1. interstitial O2 in amorphous InGaZnO_x (In:Ga:Zn = 5:1:3), at a site next to a void, relaxing in charge state 0 to triplet O2 with one O not bonded to any metal and the other bonded to In at 2.59 Å, Fermi level at the CBM, relative to O2 gas: HISS (remark: a learned potential made the glass; not checked against measurements, and a related check on crystals missed; without dispersion; one site in one model) defect formation energy, q = 0 0.48 eV, defect formation energy, q = -1 -0.39 eV, defect formation energy, q = -2 -0.72 eV
2. gaseous Si(GeH3)Cl3, name: trichloro(germyl)silane: ωB97M-V//ωB97X-D3(BJ) energy change of the cation on relaxation from the neutral geometry -0.87 eV
3. gaseous MoEtCl3, name: trichloro(ethyl)molybdenum: ωB97M-V without VV10//ωB97X-D3(BJ) μ 2.11 D
4. CH3C(O)CHCHCHC adsorbed on Rh(211): optB88-vdW//rev-vdW-DF2 (remark: the same calculation in rev-vdW-DF2 missed its lab check) E_f [CH4(g)/H2O(g)/H2(g) reference] 4.51 eV
5. amorphous 2:1:1 indium-gallium-zinc oxide, O atom (bonded to 3 In and 1 Zn; 3.79 Å from the defect) at interstitial H (charge +1; as a hydroxyl; nearest metals In at 2.6 Å, In at 2.8 Å, In at 2.8 Å, In at 3.0 Å and Ga at 3.1 Å): HSE06 on r2SCAN geometries (remark: such values missed their lab check; a learned potential made the glass) ¹⁷O C_Q 1.74 MHz
6. rearranged form of amorphous SiO2 with F, one impact of a neutral 15 eV Ar atom, normal incidence, impact parameters 0.56 Å to F (1.4 Å deep) and 0.92 Å to Si (2.3 Å deep), slab at 0 K, depth measured from the topmost host atom, positive inward: r2SCAN molecular dynamics (remark: the total energy wasn't well conserved; one trajectory, not a mean; a learned potential made the glass) ΔE_pot at 1.3 fs -0.02 eV, ΔE_pot at 8.9 fs 0.12 eV, ΔE_pot at 16.7 fs 1.75 eV, ΔE_pot at 23.8 fs 5.43 eV, ΔE_pot at 27.8 fs 4.85 eV, ΔE_pot at 47.5 fs 7.75 eV
7. bcc Mo(110)/Si (12.5 atoms/nm²)/bcc Mo(110) interface, from bottom to top, no twist between close-packed directions: DFT (r2SCAN) (remark: this method missed its lab check; an idealized interface; the parted faces rebuild; a lower structure may exist) W_sep at the weakest cut 3.55 J/m^2
8. Ru (0001), bare, reaction Ru(EtCp)(NC4H4) → C11H12NRu* + H* (by C-H scission; Ru(EtCp)(NC4H4) = (ethylcyclopentadienyl)(pyrrolyl)ruthenium) at a full inhibitor layer of bis(dimethylamino)dimethylsilane (bound by SiMe2(NMe2)2 → SiC6H17N2* + ½ H2; 1.9 per nm²), surface cell area 1.57 nm², p = 10 Pa: transition-state theory on r2SCAN+rVV10 (remark: not checked against measurements; an unconfirmed saddle; assumes that the H is carried off; with estimated vibrations) log10(net TOF / s⁻¹) at 150 °C, without competing reactions -6.3, log10(net TOF / s⁻¹) at 250 °C, without competing reactions -5.4, log10(net TOF / s⁻¹) at 350 °C, without competing reactions -4.7
9. polar orthorhombic (Pca21) Hf0.5Zr0.5O2 with Lu on 18.8% of the cation sites and compensating vacancies on 4.69% of the O sites, stress-free, one quasi-random Hf13Zr13Lu6O61 cell: r2SCAN+rVV10 (remark: the polar phase is strongly distorted) mean static relative permittivity at constant strain 23.8, static dielectric tensor component ε11 at fixed strain, with 1 along the long axis a 20.8, ε22^S (static) 23.9, low-frequency dielectric constant along [001], the polar axis, at constant strain 26.7
10. low-density non-crystalline InGaZnO4 (mass density 5.24 g/cm³), O atom (bonded to 1 In, 1 Ga and 1 Zn; 3.04 Å from the defect) at an O vacancy (charge 0; the missing O was bonded to 1 In and 2 Zn; nearest metals In at 1.7 Å, Zn at 1.7 Å, Zn at 2.9 Å, Ga at 3.1 Å and Ga at 3.3 Å): DFT (r2SCAN) (remark: such values missed their lab check; a learned potential made the glass) ¹⁷O C_Q 4.13 MHz, quadrupolar asymmetry 0.28
11. surface reaction SiClOH_ads → OH_ads + SiCl_ads on tetragonal WSi2(112), Si termination: rev-vdW-DF2 (remark: not checked against measurements) reaction energy with each species adsorbed separately -0.18 eV
12. an extra Al atom in amorphous La2Si2O7, charge +3, mean over cells: r2SCAN+rVV10 on r2SCAN geometries (remark: not checked against measurements; a learned potential made the glass; a lower path may be missing) migration energy barrier to a distance of 10 Å, referenced to the lowest site 3.54 eV
13. Cu (111), bare, reaction Hf(NMe2)4 → C8H23HfN4* + H* (by C-H scission; Hf(NMe2)4 = tetrakis(dimethylamido)hafnium) at a full inhibitor layer of ethanol (bound by EtOH → C2H5O* + ½ H2; 4.7 per nm²), less one molecule per cell,, supercell area of 1.48 nm²: rev-vdW-DF2//r2SCAN+rVV10 (remark: not checked against measurements; from a constrained structure, not a true saddle; the inhibitors move aside, over an unknown barrier) transition-state energy referenced to the reactants at infinite separation 0.56 eV, energy barrier with respect to the adsorbed state 1.14 eV
14. an isolated pair of neutral Ne and Ru atoms, lowest electronic state found, head-on collision, by centre-of-mass energy: scalar-relativistic ωB97M-V (remark: not checked against measurements) closest-approach distance at 1000 eV 0.4789 Å, closest-approach distance at 3000 eV 0.3133 Å
15. isolated neutral S–Ge atom pair, head-on impact, CM-frame energies, lowest electronic state obtained: scalar-relativistic r2SCAN (remark: not checked against measurements) closest-approach distance at 1 eV 1.535 Å, closest-approach distance at 3 eV 1.491 Å, closest-approach distance at 10 eV 1.380 Å, closest-approach distance at 30 eV 1.205 Å, closest-approach distance at 100 eV 0.942 Å, closest-approach distance at 300 eV 0.710 Å
16. the gas-phase dissociative ionization e⁻ + AlCl2(NCO) → AlCl(NCO)⁺ + Cl + 2 e⁻: r2SCAN-D4//ωB97X-D3(BJ) (remark: not checked against measurements) thermodynamic energy threshold E_thr at 0 K 12.77 eV
17. hexagonal osmium in P63/mmc, freestanding (0001) thin film (t = 3.02 nm), 14 atomic layers thick, [1-100] transport direction, T = 300 K: DFT (r2SCAN) (remark: not checked against measurements) ballistic Landauer conductance per unit width at μ − EF = -0.2 eV 48.1 G₀/nm, ballistic Landauer conductance per unit width at μ − EF = -0.1 eV 46.3 G₀/nm, ballistic Landauer conductance per unit width at μ − EF = +0.1 eV 47.5 G₀/nm, ballistic Landauer conductance per unit width at μ − EF = +0.2 eV 48.5 G₀/nm
18. bare anatase TiO2(101), etch step CH3Cl(g) → CH3 (on 1 O) + Cl (on 1 Ti) (CH3Cl breaking its C-Cl bond), 1.16 nm² cell: transition-state theory on r2SCAN+rVV10 (remark: not checked against measurements) common logarithm of the reaction frequency per free site in s⁻¹ at 25 °C, gas supplied at 1 Torr -14.8, common logarithm of the reaction frequency per free site in s⁻¹ at 250 °C, gas supplied at 1 Torr -7.8, common logarithm of the reaction frequency per free site in s⁻¹ at 600 °C, gas supplied at 1 Torr -3.8, log10 of the rate coefficient in s⁻¹ for crossing the activation barrier from the adsorbed state, 25 °C -13.8, log10 of the rate coefficient in s⁻¹ for crossing the activation barrier from the adsorbed state, 250 °C -2.8, log10 of the rate coefficient in s⁻¹ for crossing the activation barrier from the adsorbed state, 600 °C 3.1
19. the reaction CH2CHCH2* → CH2CHCH* + H* on Ni/Si-terminated NiSi(111): rev-vdW-DF2 (remark: the barrier may be too low, as DFT didn't follow the whole path) breaking C-H bond distance at the TS 1.76 Å, ν‡ (magnitude of the imaginary frequency, fixed slab) 440 cm-1, net Bader charge of the adsorbate at the transition state -2.03 e, ZPVE correction to the forward barrier height -0.21 eV
20. gaseous diethylamine (HNEt2), C atom (bonded to 3 H and C; one of 2 alike), free gas-phase molecule: r2SCAN+rVV10 carbon–hydrogen bond length 1.09 Å, C–C bond length 1.52 Å
21. otherwise clean Si(001)-2×1, reaction SiCl3* → SiCl2* + Cl* (decomposition of an adsorbed fragment; the group's Cl moves to a surface Si atom that is two bonds from its site, and its Si atom bonds to a surface Si atom that is two bonds from its site) at the two atoms of one dimer (Si-SiCl3 and Si-Cl), 2.36 nm² cell: transition-state theory on rev-vdW-DF2//r2SCAN+rVV10 (remark: r2SCAN+rVV10 missed its lab check on barriers; a state with two lone dangling bonds may have a lower, spin-polarized form) log₁₀ of the first-order rate constant for barrier crossing at 400 °C, in s⁻¹ 7.2, log₁₀ of the first-order rate constant for barrier crossing at 600 °C, in s⁻¹ 8.6, log₁₀ of the first-order rate constant for barrier crossing at 800 °C, in s⁻¹ 9.4, log₁₀ of the first-order rate constant for barrier crossing at 1000 °C, in s⁻¹ 10.0
22. Ca-substituted m-phase HfO2 (P21/c) with a Ca cation fraction of 3.12% and a compensating O-vacancy fraction of 1.56%, εxx = εyy = +2% referred to the polar phase's (001) plane, this phase's own lowest-energy orientation, one SQS realization, Hf31CaO63: DFT-LDA (remark: not checked against measurements) mean static relative permittivity at constant strain 17.1, εr,⊥ (static, clamped), long axis and twofold axis in the film's plane 19.4, orientationally averaged ε∞ 4.90, lowest eigenvalue of the clamped static dielectric tensor 14.4, second-largest principal static permittivity at constant strain 17.4, largest principal static dielectric constant at fixed strain 19.5
23. polar orthorhombic (Pca21) Hf0.5Zr0.5O2 with Ba on 6.25% of the cation sites and compensating vacancies on 3.12% of the O sites, zero stress, single Hf15Zr15Ba2O62 SQS, homogeneous polarization switching via Pbcm, O ions crossing the cation planes: r2SCAN+rVV10 (remark: this method missed its lab check; real films switch at far lower fields) intrinsic coercive field from max. dE/dP along the path, forward switching 16.1 MV/cm, intrinsic switching field from the maximum slope of the energy path, backward 16.6 MV/cm
24. Mo interstitial in a-SiBCN with 8% H, +4 charge state, Fermi level at the middle of the gap, averaged over supercells using the most stable site in each: DFT (r2SCAN) (remark: not checked against measurements; the glass is a bond-switching model; the guest binds to a flaw of the glass in some cells; the glass settled further in some cells) formation energy with μ_Mo = E(bulk Mo) 5.81 eV, solution energy relative to an isolated Mo atom 0.20 eV
25. gaseous MoOCl4, 10 Pa in 100 Pa of N2: unimolecular rate theory on ωB97M-V//PBE0-D3(BJ) (remark: this method missed its lab check on main-group rates) log10 of an upper bound on the total one-step unimolecular decomposition rate in s⁻¹ at 100 °C -8.4, log10 of an upper bound on the total one-step unimolecular decomposition rate in s⁻¹ at 200 °C -3.8, log10 of an upper bound on the total one-step unimolecular decomposition rate in s⁻¹ at 300 °C -0.9, log10 of an upper bound on the total one-step unimolecular decomposition rate in s⁻¹ at 400 °C 1.0, lower bound on the temperature at which the total one-step unimolecular decomposition rate reaches 0.01 s⁻¹ 255 °C
26. amorphous In-Ga oxide (In:Ga = 2:1), O atom (bonded to 3 In and 1 Ga; 2.94 Å from the defect) at an O vacancy holding one H (charge -1; as H on metal; the missing O was bonded to 3 In and 1 Ga; nearest metals In at 1.7 Å, Ga at 2.2 Å, In at 2.2 Å, Ga at 2.5 Å and Ga at 3.5 Å): DFT (r2SCAN) (remark: not checked against measurements; a learned potential made the glass; metals trap two of the electrons, and in HSE06 such forms are almost never as stable as charge +1; without the cell's charged background, about 0.2 eV higher per unit of positive charge; with the core hole its sign may differ) initial-state ΔBE(O 1s) vs. the O mean in the defect-free film 0.15 eV, initial-state chemical shift of the O 1s XPS binding energy from the same atom's defect-free value -0.18 eV
27. the aqueous cleavage of the Y-O bond of Y(OH)F(H2O)-OY(OH)2(H2O) (a cluster model of Y2O3) by HF, 3 further explicit waters, etchant at 1 mol/L, a path on which the metal first binds the new group: LC-ωPBE-D3(BJ)/SMD//B3LYP-D4 (remark: this method missed its lab check; the change with temperature is unreliable; another path, with a much lower barrier, may be taken instead; the metal has fewer neighbors than in many solids, so may react far more easily than its film; the metal may hold too few waters; ωB97M-V's barriers on metals are below measured ones; forms with a further bridge, which can be much lower, were left out) log10 of the pseudo-first-order Eyring rate constant per bond in s⁻¹ at 80 °C and 1 mol/L etchant 6.7
28. vapor-phase CHF2CF2CH2F splitting into neutral CH2FCF2 and CHF2 fragments, parent molecule: 1,1,2,2,3-pentafluoropropane: B2GP-PLYP-D3(BJ)//ωB97X-D3(BJ) (remark: not checked against measurements) bond dissociation energy at 0 K 3.83 eV
29. gaseous WHCl, name: chlorohydridotungsten: ωB97M-V//ωB97X-D3(BJ) W 5d character of the vertically ionized orbital 80 %, Cl 3p character of the vertically ionized orbital 17 %, RMS radius of the orbital vacated by vertical ionization 1.5 Å
30. Ge-doped polar orthorhombic Hf0.5Zr0.5O2 (Pca2₁) with Ge on 6.25% of cation sites, (001) epitaxial film, -3% biaxial strain, alloy modeled by one Hf15Zr15Ge2O64 SQS: r2SCAN+rVV10 average Bader charge of Ge 2.50 e, average Bader charge of Hf 2.72 e, average Bader charge of Zr 2.69 e, average Bader charge of O -1.34 e
31. monoclinic zirconium dioxide in P21/c, chlorine on the oxygen site, charge +2, spin 1/2, on the O site with 3 Zr at a mean 2.09 Å, about C1 symmetry, nucleus: O with 3 Zr at 2.05 to 2.18 Å, 2.62 Å from the atom with the most spin: DD-PBE0 on HSE06 geometries (remark: this charge is never the stable one) a_iso(¹⁷O) -11.0 MHz, anisotropic ¹⁷O hyperfine coupling constant b (A∥ = a + 2b) -11.0 MHz, oxygen-17 quadrupole coupling constant (QCC) -1.01 MHz, net spin within the atom's Voronoi cell 0.064 electrons
32. AlSb in F-43m, Lomer edge dislocation, Burgers vector 1/2⟨110⟩, line along ⟨110⟩, glide plane (001), core structure: 5/7 ring, dipole array with cores 22 Å apart: dielectric-dependent r2SCAN hybrid on r2SCAN geometries (remark: the same calculation in HSE06 missed its lab check; the crystal between the cell's cores is strongly sheared) energy of the highest occupied state above the bulk valence band maximum, taken over both cores, for a bulk band gap of 1.92 eV 0.35 eV, LUMO energy above the bulk valence-band edge, both cores considered, with a bulk bandgap of 1.92 eV 1.33 eV